Computed values

- BeCdS4Zn2 (Cm, No. 8): r2SCAN meta-GGA static dielectric constant ε_0 8.8
- AlV (Cmmm, No. 65): optB88-vdW electronic density of states near the Fermi level (within about 0.4 eV) 0.742 states/eV per atom
- Fe5Hf (F-43m, No. 216), +2.4% uniaxial deformation along [110]: r2SCAN meta-GGA lowest q = 0 optical phonon frequency ν_opt (minus sign if imaginary) 152.1 1/cm
- C5SiV4W2 (P3m1, No. 156): DFT (PBEsol) incompressibility 296 GPa